Measurements on NbO (Pm-3m) find a density of 7.3 g/cm³ (X-ray) and a cohesive energy of 7.3 eV per atom (heat of atomization of crystalline solid). At the r2SCAN+rVV10 level, NbO (space group Pm-3m, #221) shows a calculated density of 7.28 g cm⁻³, a decomposition energy ΔE_d (compound minus competing phases) of -49 meV atom⁻¹, a cohesive energy E_c of 7.07 eV/atom and a DOS at E_F of 0.35 per eV per atom.
According to r2SCAN meta-GGA, Ca24FeRu5O36 (space group P-3, #147) has a calculated density of 4.16 g cm⁻³, a decomposition energy ΔE_d (compound minus competing phases) of 26 meV atom⁻¹, a cohesive energy E_c of 5.55 eV/atom and a DOS at E_F of 0.11 per eV per atom.
According to r2SCAN meta-GGA, TaWB (space group Cmcm, #63) has a calculated density of 16.25 g cm⁻³, a decomposition energy ΔE_d (compound minus competing phases) of 21 meV atom⁻¹, a cohesive energy E_c of 7.94 eV/atom and a DOS at E_F of 0.29 per eV per atom.
According to r2SCAN meta-GGA, Y2MgRh2 (space group Immm, #71) has a calculated density of 6.51 g cm⁻³, a decomposition energy ΔE_d (compound minus competing phases) of 2 meV atom⁻¹, a cohesive energy E_c of 4.91 eV/atom and a DOS at E_F of 0.52 per eV per atom.
At the r2SCAN meta-GGA level, Cs3GaO3 (space group C2/m, #12) shows a calculated density of 5.24 g cm⁻³, a decomposition energy ΔE_d (compound minus competing phases) of -84 meV atom⁻¹ and a cohesive energy E_c of 3.60 eV/atom.
According to r2SCAN meta-GGA, Ho5GaS4 (space group I4/m, #87) has a calculated density of 7.90 g cm⁻³, a decomposition energy ΔE_d (compound minus competing phases) of -4 meV atom⁻¹ and a DOS at E_F of 0.27 per eV per atom.
At the r2SCAN meta-GGA level, TiPtZn2 (space group F-43m) shows a calculated density of 10.67 g cm⁻³, a decomposition energy ΔE_d (compound minus competing phases) of 10 meV atom⁻¹, a cohesive energy E_c of 3.93 eV/atom and a DOS at E_F of 0.38 per eV per atom.
According to r2SCAN meta-GGA, Ti13Co8Al9 (space group R3m, #160) has a calculated density of 5.25 g cm⁻³, a decomposition energy ΔE_d (compound minus competing phases) of -7 meV atom⁻¹, a cohesive energy E_c of 4.86 eV/atom and a DOS at E_F of 0.31 per eV per atom.
In the lab, Ca3AlSb3 (Pnma) shows a density of 4.14 g/cm³ (theoretical density from unit cell). According to r2SCAN+rVV10, Ca3AlSb3 (space group Pnma, #62) has a calculated density of 4.15 g cm⁻³, a decomposition energy ΔE_d (compound minus competing phases) of -13 meV atom⁻¹ and a cohesive energy E_c of 3.70 eV/atom.
According to r2SCAN meta-GGA, La2Mn3FeSi4 (space group P-4m2, #115) has a calculated density of 5.65 g cm⁻³, a decomposition energy ΔE_d (compound minus competing phases) of 12 meV atom⁻¹, a cohesive energy E_c of 4.68 eV/atom and a DOS at E_F of 0.27 per eV per atom.
At the r2SCAN+rVV10 level, HgCTe (space group Pmma, #51) shows a calculated density of 9.16 g cm⁻³, a cohesive energy E_c of 2.77 eV/atom and a DOS at E_F of 0.263 per eV per atom.
At the r2SCAN meta-GGA level, PrMg2Cu9 (space group P6_3/mmc, #194) shows a calculated density of 7.21 g cm⁻³, a decomposition energy ΔE_d (compound minus competing phases) of -14 meV atom⁻¹ and a DOS at E_F of 0.37 per eV per atom.
According to r2SCAN meta-GGA, SrCu2Al3 (space group P6/mmm) has a calculated density of 4.57 g cm⁻³, a decomposition energy ΔE_d (compound minus competing phases) of 20 meV atom⁻¹, a cohesive energy E_c of 3.71 eV/atom and a DOS at E_F of 0.26 per eV per atom.
At the r2SCAN+rVV10 level, InGa2Sb3 (space group Cc) shows a calculated density of 5.65 g cm⁻³, a decomposition energy ΔE_d (compound minus competing phases) of 7 meV atom⁻¹ and a cohesive energy E_c of 3.05 eV/atom.
At the r2SCAN meta-GGA level, spinel Lu2MgSe4 shows a calculated density of 6.08 g cm⁻³, a decomposition energy ΔE_d (compound minus competing phases) of -8 meV atom⁻¹ and a cohesive energy E_c of 4.85 eV/atom.
According to r2SCAN meta-GGA, Co2CrGa (space group Fm-3m, #225) has a calculated density of 8.71 g cm⁻³, a decomposition energy ΔE_d (compound minus competing phases) of 35 meV atom⁻¹, a cohesive energy E_c of 4.00 eV/atom and a DOS at E_F of 0.50 per eV per atom.
According to r2SCAN0, Ca23CuHf4O32 (space group Cm, #8) has a calculated density of 4.30 g cm⁻³ and a decomposition energy ΔE_d (compound minus competing phases) of 34 meV atom⁻¹.
Experiment gives RhSb3 (Im-3) a density of 7.9 g/cm³ (skutterudite, 298 K, X-ray density). According to r2SCAN+rVV10, RhSb3 (space group Im-3) has a calculated density of 7.79 g cm⁻³, a decomposition energy ΔE_d (compound minus competing phases) of -53 meV atom⁻¹, a cohesive energy E_c of 3.99 eV/atom and a DOS at E_F of 0.00 per eV per atom.
According to r2SCAN meta-GGA, MnPt15Se16 (space group Fmm2, #42) has a calculated density of 10.14 g cm⁻³ and a cohesive energy E_c of 4.43 eV/atom.
At the r2SCAN meta-GGA level, TiNb7 (space group I4/mmm, #139) shows a calculated density of 8.09 g cm⁻³, a decomposition energy ΔE_d (compound minus competing phases) of 21 meV atom⁻¹, a cohesive energy E_c of 6.19 eV/atom and a DOS at E_F of 1.59 per eV per atom.
According to r2SCAN meta-GGA, Cu2InO4 (space group I4_1/a, #88) has a calculated density of 7.04 g cm⁻³, a decomposition energy ΔE_d (compound minus competing phases) of 2 meV atom⁻¹ and a cohesive energy E_c of 4.18 eV/atom.
At the rev-vdW-DF2 level, YCBr (space group C2/m, #12) shows a calculated density of 4.69 g cm⁻³, a decomposition energy ΔE_d (compound minus competing phases) of -9 meV atom⁻¹ and a DOS at E_F of 0.27 per eV per atom.
At the r2SCAN+U level, CdV4O10 (space group P-1, #2) shows a calculated density of 4.26 g cm⁻³ and a decomposition energy ΔE_d (compound minus competing phases) of 28 meV atom⁻¹.
At the r2SCAN meta-GGA level, In3GaO6 (space group Ia-3, #206) shows a calculated density of 6.91 g cm⁻³, a decomposition energy ΔE_d (compound minus competing phases) of 39 meV atom⁻¹ and a cohesive energy E_c of 4.58 eV/atom.